Calculated properties

HISS gives Sb on N's site in wurtzite AlN (P63mc) (net spin 0 μB at charge 0 and 1 μB at charge -1) (remark: such values missed their lab check) a vertical photoionisation energy for electron release from charge state -1 of 1.91 eV and a vertical emission energy for radiative hole capture at charge state -1 of 4.71 eV.
r2SCAN meta-GGA predicts that Si on Hf's site next to W on Hf's site in HfZrO4 (Pc) (polar orthorhombic phase, Hf and Zr in alternate (001) planes, charge +2, C1 symmetry, atom: the defect's Si, with 4 O as neighbours) has an ω<sub>E</sub> (stiffest axis, all other atoms clamped) of 628 cm^-1, a ν̃_E (intermediate-stiffness axis, all other atoms fixed) of 604 cm^-1 and an Einstein wavenumber along the softest principal axis (all other atoms fixed) of 514 cm^-1.
HSE06 hybrid DFT predicts that Si on N's site next to interstitial H in β-Si3N4 (P63/m) (on the N site with 3 Si neighbours at a mean 1.74 Å, net spin 1 μB at charge -1 and 0 μB at charge -2, in a metastable form at charge -1) (remark: one charge is never the lowest (negative U); the pair isn't bound at some charges; such barriers missed their lab check, and real ones can be far lower) has a height of the crossing point above the initial-state minimum in the configuration coordinate diagram, electron capture at q = -1 of 0.16 eV, an activation barrier for capture of an electron at charge -1, Marcus model of 0.27 eV and a Marcus barrier height for hole trapping at the defect with charge -2 of 0.93 eV.
r²SCAN+rVV10 predicts that the etch step (*Ge)(*GeH)GeF2 + HF(g) + H2O(g) → (*GeH)GeF3 + *GeH + H2O(g) (HF breaking the Ge-Ge back bond, with H2O as the proton's relay; once the site has reacted with 1 HF) on H-covered Ge(110) with one adatom bound to each topmost Ge (supercell cross-section 1.36 nm²) (remark: its k-points omit Γ, so the gap may be too wide) has a highest occupied level of the slab relative to the vacuum level before reaction of -5.24 eV and a slab conduction band minimum (CBM) including surface states, relative to vacuum, before reaction of -3.19 eV.
PBEsol on r²SCAN+rVV10 geometries gives a ferroelectric Pca2_1 ZrO<sub>2</sub>(001) film sandwiched between V-terminated VN(111) electrodes under short-circuit conditions (monodomain film of 8 cation layers, rocksalt VN electrodes strained to the film lattice, sharp interfaces, P relative to cubic fluorite) (remark: the same calculation in HSE06 missed its lab check; the electrode is strained by up to 5.0%) an n-type Schottky barrier with polarisation pointing towards the interface of 1.30 eV.
DFT (PBEsol) predicts that the band of the rock of CH3 bonded to N (mixed with the antisymmetric N-C stretch of CH3 bonded to N; the 2nd highest in wavenumber of 4 such; 13 modes per cell) at the reacting site after the step Ta(NMe2)5 → Ta(NMe2)4* + NMe2* on adsorbate-free Ru(0001) (supercell cross-section 1.0 nm²) (remark: such values missed their lab check in r2SCAN+rVV10; another conformer than in r2SCAN+rVV10; the product may have lower forms) has an intensity-weighted centroid of the harmonic frequencies of 1055 cm^-1.
RPBE on r²SCAN+rVV10 geometries predicts that the short-circuited HfN(111)/wz-Al<sub>0.75</sub>Y<sub>0.25</sub>N(0001)/HfN(111) heterostructure with each electrode terminated by its Hf plane (8 cation layers thick, ordered alloy with minority cations in zigzag chains, rock-salt HfN strained to match the film, abrupt interfaces, single domain) (remark: not checked against measurements) has an out-of-plane electric field in the film (negative when opposite to the polarization) of 2.7 MV/cm.
PBEsol on r²SCAN geometries predicts that Mg diffusion by exchange with a vacancy in W<sub>2</sub>C (#162) (W-site species + V_W pair, chemical-potential range cut off by elemental precipitation or spontaneous vacancies, stability against other compounds not imposed) (remark: the same calculation in r2SCAN missed its lab check; diffusion in real samples may be far faster) has an activation energy for diffusion including vacancy formation in the tungsten-rich limit of 5.04 eV and an activation energy for diffusion including vacancy formation in the carbon-rich limit of 4.94 eV.
r2SCAN meta-GGA gives Re replacing Ti in TiAl<sub>3</sub> (#139) (chemical potentials bounded by the elemental phases or spontaneous vacancy formation, competing compounds not considered) (remark: not checked against measurements) a dissolution energy of Re from bulk Re (Ti-rich) of 0.46 eV and a dissolution energy of Re from bulk Re (Al-rich) of -1.28 eV.
HSE06 hybrid DFT gives a missing O atom adjacent to Si replacing Hf in HfO<sub>2</sub> (#29) (charge +1, spin 1/2, on the O site with 4 Hf at a mean 2.18 Å, about C1 symmetry, nucleus: O with 4 Hf at 2.12 to 2.32 Å, 4.11 Å from the atom with the most spin) (remark: the electron may be partly the host's own; the sign means little, as η is near 1) an eQV_zz/h at the ¹⁷O nucleus of -1.17 MHz and a quadrupole asymmetry parameter of 0.93.
ωB97M-V//ωB97X-D3(BJ) gives the gas-phase dissociative ionization e⁻ + Ga(NMe2) → Ga + NMe2⁺ (rearranged) + 2 e⁻ (remark: not checked against measurements) a thermochemical threshold at 0 K of 8.82 eV.
r²SCAN-D4//ωB97X-D3(BJ) gives gaseous BH(iPr)2 (name: diisopropylborane) an adiabatic ionisation potential (AIP) of 8.56 eV.
r²SCAN on HSE06 geometries predicts that Na replacing Mg adjacent to B replacing Mg in MgO (charge +1, spin 1/2, about C1 symmetry, nucleus: O with 5 Mg at 2.02 to 2.06 Å, 3.14 Å from the atom with the most spin) has an eQV_zz/h at the ¹⁷O nucleus of 0.76 MHz and a local spin population from Voronoi analysis of 0.043 electrons.
r²SCAN+rVV10 gives the reaction I* + H* → HI(g) (recombinative desorption) at two top atoms that face each other across a trough (Ge-I and Ge-H) on otherwise hydrogen-terminated Si(110) surface (periodic surface cell, 1.25 nm²) (remark: not checked against measurements) a reaction energy ΔE<sub>r</sub> to the isolated products of 2.66 eV.
r²SCAN molecular dynamics predicts that one impact of a neutral 50 eV Ar atom on clean Si(100)-p(2×2) (buckled dimers) + 13.5 F/nm² (at 30° polar incidence onto a 0 K slab, trajectory passing 1.53 Å from F 1.0 Å over the top and 1.74 Å from F 0.9 Å over the top, depths measured from the host's highest atom, positive downward, negative above) (remark: one trajectory, not a mean) has a kinetic energy of the target slab 27 fs into the simulation of 3.91 eV, a kinetic energy of the target slab 32.3 fs into the simulation of 12.56 eV, a kinetic energy of the target slab 36.2 fs into the simulation of 20.75 eV, a kinetic energy of the target slab 74.3 fs into the simulation of 27.46 eV, a kinetic energy of the target slab 226.9 fs into the simulation of 14.55 eV and a kinetic energy of the target slab 319.3 fs into the simulation of 14.10 eV.
r2SCAN meta-GGA gives interstitial C next to a vacancy of Li in Al3Li (Pm-3m) (remark: not checked against measurements; may not be converged with the cell's size; probably only metastable against splitting into two defects) a relative formation energy of C (most stable site = 0) under extreme Al-rich conditions, at which a native defect forms at no energy cost of 0.66 eV, a relative formation energy of C (most stable site = 0) under extreme Li-rich conditions, at which a native defect forms at no energy cost of 1.03 eV and a formation energy relative to the most stable C site, at the midpoint of the chemical potential range of 0.85 eV.
ωB97M-V/SMD//B3LYP-D4 predicts that the In(OH)<sub>2</sub>(H<sub>2</sub>O)-PH<sub>2</sub> cluster (model for InP) at the second transition state of aqueous In-P bond cleavage by acid hydrolysis with H<sub>3</sub>O⁺ (1 further explicit water, etchant at 1 mol/L, hydrolysis; at this point: In-P breaks) has a Wiberg bond order (WBO) of the indium–phosphorus bond to the leaving group of 0.12, an IAO partial charge of the central In of 1.61 e and a q<sub>IAO</sub>(leaving P) of 0.07 e.
rev-vdW-DF2 predicts that O* on Rh(211) in the presence of 1.7 adsorbed MeCp per nm² (cell cross-section 1.78 nm^2) (remark: the layer has a lower arrangement that the search missed) has a shortest adsorbate-to-substrate O–Rh bond distance of 1.97 angstrom.
HSE06 hybrid DFT predicts that a near-interfacial V_Ge center in a HfO<sub>2</sub>-on-Ge(001) stack (at a depth of 4.7 Å in the Ge from interface 1, between its upper (001) surface and HfO<sub>2</sub>, site bound to 4 Ge) (remark: one site in one model; one charge is only metastable; this method missed its lab check) has a +1/0 CTL referenced to the VBM of amorphous HfO<sub>2</sub> of 1.57 eV and a thermodynamic transition level (+1/0), energy below the conduction band minimum of amorphous HfO<sub>2</sub> of 3.98 eV.
r2SCAN meta-GGA predicts that an O atom (bonded to 1 In and 2 Ga; 3.20 Å from the defect) at an O vacancy (charge 0; the missing O was bonded to 1 In and 2 Ga; nearest metals Ga at 1.3 Å, Ga at 1.8 Å, In at 2.4 Å, Ga at 3.3 Å and Ga at 3.6 Å) in amorphous In-Ga mixed oxide with a molar In-to-Ga ratio of 1:5 (remark: not checked against measurements; a learned potential made the glass; with the core hole its sign may differ) has an initial-state O 1s core-level binding energy shift relative to the O average in the defect-free film of -0.47 eV and an initial-state contribution to the O 1s binding energy shift, referenced to the same atom with no defect present of 0.28 eV.
r²SCAN+rVV10 on rescaled r²SCAN geometries gives Cl trapped at a vacancy of Ti in Ti2N (P42/mnm) (remark: not checked against measurements; the lowest interstitial has a host atom off its site, which may take a high barrier to reach; in the undisturbed crystal it would dissolve less, bind to vacancies more strongly and perhaps move faster) a log₁₀ c<sub>v</sub> for 50% Cl trapping at 100 °C (c<sub>v</sub> in vacancies per host atom) of -35.2, a log₁₀ c<sub>v</sub> for 50% Cl trapping at 400 °C (c<sub>v</sub> in vacancies per host atom) of -19.6 and a log₁₀ c<sub>v</sub> for 50% Cl trapping at 800 °C (c<sub>v</sub> in vacancies per host atom) of -12.3.
r2SCAN meta-GGA gives a freestanding 1.38 nm thick membrane with (010) surface orientation, made of PdSi (#62) (8-atomic-layer-thick film) a N(E<sub>F</sub>) of 0.298 states/(eV atom).
HSE06 hybrid DFT predicts that vanadium replacing Si adjacent to Cl replacing C in 4H-SiC (#186) (4H polytype, charge +3, spin 1/2, on the quasi-cubic site of C and the quasi-cubic site of Si, about Cs symmetry, nucleus: V with 4 C at 1.88 to 2.22 Å, 1 Cl at 2.47 Å and 3 Si at 2.57 to 2.62 Å, part of the defect and with the most spin) (remark: transition-metal guests' couplings missed their lab check; the orbital term is left out, and may be large) has an A<sub>iso</sub>(⁵¹V) of -122 MHz and an A<sub>dip</sub>(⁵¹V) (A<sub>∥</sub> = A<sub>iso</sub> + 2A_dip) of -90.5 MHz.
HSE06 hybrid DFT gives Co on Zr's site in monoclinic ZrO2 (P21/c) (charge +1, spin 2, about C1 symmetry, nucleus: Zr with 7 O at 2.04 to 2.28 Å, 3.15 Å from the atom with the most spin) (remark: hardly checked against measurements for such a metal; a lower, rearranged state exists; the ground state is unsure; the isotropic part is numerically unsure by about 3 MHz; the isotropic part lacks core polarization) a ⁹¹Zr principal hyperfine coupling constant of smallest magnitude of -1.79 MHz, an intermediate-magnitude principal value of the ⁹¹Zr hyperfine tensor of -2.50 MHz and a largest-magnitude principal value of the ⁹¹Zr hyperfine tensor of -4.30 MHz.
G0W0@ωB97X-D3(BJ)//ωB97X-D3(BJ) predicts that gaseous Si(NMe2)(OEt) (name: (dimethylamido)(ethoxo)silicon) has a negative of the energy of occupied level 13 relative to vacuum, counted from the highest, degenerate levels grouped of 16.4 eV and a negative of the energy of occupied level 14 relative to vacuum, counted from the highest, degenerate levels grouped of 17.4 eV.
HSE06 on r²SCAN geometries gives Re-doped β-Ga<sub>2</sub>O<sub>3</sub> (C2/m, 8.33% of Ga sites substituted, 3.2×10²¹ cm⁻³) (neutral dopant in a periodic supercell, site coordinated by 6 O, undoped r2SCAN lattice parameters, without SOC) (remark: not checked against measurements) a VBM shift upon doping, with host-core alignment of -0.082 eV, an unfolded spectral weight of the valence band maximum of 96 %, a VBM weight on Re of 0.3 %, an E<sub>v</sub>(minority spin) − E<sub>v</sub>(majority spin) of 0.069 eV, a host-core-aligned shift of the conduction band minimum (CBM) with doping of 0.229 eV and an unfolded spectral weight of the conduction band minimum of 85 %.
rev-vdW-DF2 predicts that the reaction 2 Ni(EtCp)2(g) + 3 Al(C2H5)3(g) → Ni2Al3(s) + 4 cyclo[C(CHCH3)CHCHCHCH](g) + 9 C2H4(g) + 13/2 H2(g) (remark: this method missed its lab check, putting depositions too far uphill) has an electronic contribution to the reaction energy of 7.71 eV, a reaction free energy at 200 °C with each gas at 1 bar of -3.22 eV, a reaction free energy at 300 °C with each gas at 1 bar of -5.11 eV and a reaction free energy at 400 °C with each gas at 1 bar of -7.00 eV.
vdW-DF2 gives Mo(C<sub>6</sub>H<sub>6</sub>)<sub>2</sub>/θ-TaN(0001), bare Ta termination (molecularly adsorbed at 1.12 per nm²) (remark: partly dissociated, with a bond stretched by over 18%; the surface is metastable, as it has a lower form) a shortest Mo(adsorbate)-Ta(surface) bond length of 2.67 angstrom.
r2SCAN meta-GGA predicts that an O atom (bonded to 3 In and 1 Zn; 2.75 Å from the defect) at an O vacancy with one H 2.8 Å away (charge -1; as H on metal; the missing O was bonded to 3 In; the metals nearest to the vacant site are In at 1.5 Å, In at 1.9 Å, In at 2.3 Å, In at 2.8 Å and In at 3.4 Å) in amorphous In-Zn oxide (In:Zn = 5:1) (remark: not checked against measurements; a learned potential made the glass; metals trap two of the electrons, and in HSE06 such forms are almost never as stable as charge +1; without the cell's charged background, about 0.2 eV higher per unit of positive charge; with the core hole its sign may differ) has an initial-state O 1s core-level binding energy shift relative to the O average in the defect-free film of 0.03 eV and an initial-state contribution to the O 1s binding energy shift, referenced to the same atom with no defect present of -0.35 eV.
PBEsol on HSE06 geometries predicts that Zn replacing Al adjacent to Mg replacing Al in corundum (Al<sub>2</sub>O<sub>3</sub>) (charge 0, spin 1, about C1 symmetry, nucleus: Al with 6 O at 1.83 to 2.01 Å, 1.84 Å from the atom with the most spin) has an aluminum-27 nuclear quadrupole coupling eQV_zz/h of 3.23 MHz and a local spin population from Voronoi analysis of -0.003 electrons.
binary-encounter-Bethe (BEB) theory on G0W0 levels//ωB97X-D3(BJ) predicts that gaseous NbF4 (name: niobium tetrafluoride) (remark: not checked against measurements) has a total EI cross section (70 eV) of 8.22 Å², a total EI cross section (100 eV) of 8.80 Å², a total EI cross section (200 eV) of 8.07 Å², a total EI cross section (500 eV) of 5.34 Å² and a total EI cross section (1000 eV) of 3.40 Å².
rev-vdW-DF2//r²SCAN+rVV10 gives the etch step (*NH)Si(CH3)3 + HF(g) → *NH2 + SiF(CH3)3(g) (HF breaking the last Si-N back bond) on α-cristobalite SiO<sub>2</sub>(101) surface with 4.9 single silanols/nm² (supercell cross-section 1.63 nm²) (remark: not checked against measurements) an E<sub>rxn</sub> (non-interacting products minus non-interacting reactants) of -0.65 eV, an energy of the adsorbed products relative to the separated reactants of -1.13 eV and a desorption energy of the gas-phase product of 0.48 eV.